When EuZnCuGa<sub>2</sub> (I2<sub>1</sub>2<sub>1</sub>2<sub>1</sub>, no. 24) is calculated with HSE06 hybrid DFT, the theoretical E<sub>g</sub> is 0.00 eV. We ran r2SCAN meta-GGA on Sr2ZnNAs (P21/m) and found that its theoretical E<sub>g</sub> is 1.09 eV. In the lab, bulk PbSnS2 (Pnma) shows an optical gap of 1.05 eV. We ran DFT-LDA on a sheet of PbSnS2 (P21/c) (1 layer) and found that its theoretical E<sub>g</sub> is 1.54 eV. When a freestanding sheet of GeSbTe (Pnna, no. 52) (2 layers thick) is calculated with HSE06+D3(BJ), the theoretical E<sub>g</sub> is 1.63 eV. We ran HSE06 hybrid DFT on the (11-20) surface of YNiCuZn (R3m) (6.2 Å film) and found that its theoretical E<sub>g</sub> is 0.00 eV. We ran HSE12s on Hf<sub>5</sub>Fe<sub>4</sub>Pd (P4/mmm, no. 123) and found that its theoretical E<sub>g</sub> is 0.00 eV. We ran HSE06 hybrid DFT on the Zr<sub>2</sub>Co<sub>3</sub>Si<sub>4</sub> (110) surface (Cmce, no. 64) (7.2 Å thick film) and found that its theoretical E<sub>g</sub> is 0.00 eV. When the VAlO<sub>3</sub> (010) surface (P2<sub>1</sub>/m, no. 11) (12.2 Å thick film) is calculated with r²SCAN+D3(BJ)-ATM (remark: not the ground state), the theoretical E<sub>g</sub> is 0.60 eV.